1. FeMn2V8 [C2/m]: DFT-r2SCAN average volume per atom 12 Å³/atom